Calculated properties

HfPt2Cu (I4/mmm) by r2SCAN+SOC (remark: doubtful: it includes the strain energy of another functional's geometry) → ΔHf -0.91 eV/atom